compound & space group & system & experiment & functional & remark & calculated energy band gap [eV] \\
\hline
Li$_{2}$WS$_{4}$ & No. 82 & - & - & DFT (LDA) & - & 1.70 \\
UPdBi & No. 186 & - & - & DFT-r2SCAN & - & 0.00 \\
inverse perovskite NPbSr3 & - & - & - & DFT-PBE & - & 0.00 \\
RbLi3SiO4 & P2 & - & - & DFT-HSE06 & - & 5.86 \\
OsPS & No. 14 & - & - & DFT-HSE06 & - & 1.40 \\
Na2Pd4Pt3S8 & Immm & - & - & DFT-HSE06 & - & 1.21 \\
CoWCl$_{5}$ & No. 67 & - & - & r2SCAN+U+rVV10 & - & 3.07 \\
elpasolite Rb$_{2}$NaInF$_{6}$ & - & - & - & PBE0 & - & 8.47 \\
KPtTlH$_{6}$ & No. 216 & start: HSE06 & - & GW (G0W0@HSE06) & - & 4.54 \\
ordered K$_{0.4}$Na$_{1.6}$O & No. 87 & - & - & DFT-r2SCAN & - & 2.47 \\
rhenium(VII) oxide (Re$_{2}$O$_{7}$) & No. 12 & - & - & r2SCAN+rVV10 & - & 2.14 \\
LuBiF6 & Fm-3m & - & - & DFT-r2SCAN & - & 5.73 \\
Zr$_{6}$Ta$_{2}$C$_{7}$ & No. 225 & - & - & DFT-r2SCAN & - & 0.00 \\
bismuth orthoborate (BiBO$_{3}$) & No. 160 & - & - & HSE06+D3 & - & 4.57 \\
silver trifluoride (AgF$_{3}$) & No. 167 & - & - & DFT-HSE06 & - & 2.18 \\
alpha-magnesium hydride & - & - & - & DFT-HSE06 & - & 4.84 \\
TbMg$_{6}$Ru & No. 99 & - & - & DFT-r2SCAN & 4f levels left out & 0.00 \\
BaZnSb$_{2}$ & No. 139 & - & - & r2SCAN+rVV10 & - & 0.00 \\
potassium calcium chloride (KCaCl$_{3}$) & No. 161 & - & - & DFT-HSE06 & - & 6.82 \\
Sc2O2Se & P-3m1 & - & - & DFT-r2SCAN & - & 1.42 \\
BiCuTeBr$_{2}$ & No. 62 & - & - & HSEsol & - & 1.74 \\
CsAg & No. 225 & - & - & DFT-HSE06 & - & 1.35 \\
Fe$_{3}$V$_{3}$Mo$_{2}$O$_{18}$ & No. 11 & - & - & r2SCAN+U & - & 2.27 \\
Rb$_{3}$Sb$_{7}$ & No. 161 & - & - & DFT-HSE06 & - & 1.80 \\
TlY$_{2}$Cl$_{7}$ & No. 8 & - & - & DFT-HSE06 & - & 5.28 \\
BaSiP$_{2}$ & No. 15 & - & - & r2SCAN+rVV10 & - & 1.22 \\
KBiF4 & I41/amd & - & - & DFT-HSE06 & - & 5.97 \\
Mg$_{2}$MnNCl$_{3}$ & No. 156 & - & - & DFT-r2SCAN & - & 0.71 \\
cesium oxide (Cs$_{2}$O) & No. 141 & - & Cs2O (R-3m): band gap = 2.0 eV (approximate) & DFT-PBEsol & - & 0.25 \\
EuB2O3F2 & Pnma & - & - & DFT-r2SCAN & - & 2.47 \\
HoIBr$_{2}$ & No. 12 & - & - & DFT-HSE06 & 4f levels left out & 4.20 \\
Rb$_{2}$Pt$_{2}$Pb & No. 72 & - & - & DFT-HSE06 & - & 0.00 \\